Task: estimate the r2SCAN meta-GGA result for cleavage through a sheet of C on N sites in the (10-10) plane of TaN (P-6m2) (WC-type structure, 2.95 C per nm² or 1 per 4 primitive cells of the plane, neutral cell, cut between atomic planes 1.70 Å apart, with N outermost on one side and Ta on the other) (remark: r2SCAN probably overstates the clean faces' magnetism; the guest affects this cut only indirectly).
Answer: traction (at a rigid opening of 0.25 Å) 45.5 GPa, traction (at a rigid opening of 0.45 Å) 56.1 GPa, traction (at a rigid opening of 0.52 Å) 56.8 GPa, traction (at a rigid opening of 0.65 Å) 55.5 GPa, traction (at a rigid opening of 0.9 Å) 47.4 GPa and traction (at a rigid opening of 1.4 Å) 13.9 GPa